DFT results

W-doped InGaZnO$_4$ (R3m, 25% of Ga sites substituted, 3.1×10²¹ cm⁻³), Ga and Zn ordered into separate layers, periodic C$_{1h}$ impurity centers in the neutral charge state, lattice vectors from r2SCAN before doping, SOC off by r²SCAN (remark: not checked against measurements; another form is close in energy, and other methods may prefer it; its carriers are neither clearly free nor bound) => mean energy of the minority-spin W d level in the conduction band (above the valence band edge) 4.82 eV, bottom of the minority-spin W d level in the conduction band (above the valence band edge) 4.01 eV, top of the minority-spin W d level in the conduction band (above the valence band edge) 5.33 eV, minority-spin W d-level occupancy in the CB 0.0 %, share on W of the minority-spin W d level in the conduction band 62 %